DFT results

formula  space group  functional  VBM depth below vacuum [eV]  lab value
SnS2(0001)  P-3c1, No. 165  r2SCAN+rVV10  7.1  SnS2 (P-3m1): ionisation energy = 6.44 eV (single crystal, 300 K, slight surface contamination, possible band bending, XPS)